Calculated properties

With r2SCAN, we obtain for Y3Co6Ge5 [No. 59] a volume of 16.0 Å^3/atom.